DFT results

Compound & Space group & System & Theory & Result \\
\hline
rhombohedral As3La8NP3 & R-3m & O substitutional on P (O_{P}), 1 in 6 & r²SCAN & lattice constant a 8.466 Å; lattice constant c 20.84 Å; mean distance from the doped site to its 6 nearest neighbours 2.960 Å; change in volume per atom -1.942 % \\
Au6BaSr2 & - & thin (10-10)-oriented layer, about 7 Å thick ({11-20} on the underlying hexagonal axes), with Pt for the outermost Au & GGA-PBEsol & mean distance to the nearest neighbour 2.805 Å; height between the outermost atoms 4.452 Å; distance from a replaced site to the nearest atom of the rest of the film 2.594 Å \\